Computed values

## monoclinic In6PNAs2Sb2 in #8
DFT-r2SCAN results
energy of mixing from In3PAsSb and In3NAsSb in the Cm structure: 1.982 meV/atom